| Compound | System | Theory | Remark | Adsorption energy penalty vs. the clean surface (positive = weaker binding) [eV] |
|---|---|---|---|---|
| CH2 adsorbed on Mo(110) precovered with 2.3 (Cp) per nm² | 1.75 nm² cell | RPBE//rev-vdW-DF2 | the same calculation in rev-vdW-DF2 missed its lab check on clean surfaces; the clean surface's cell may differ in width | 0.19 |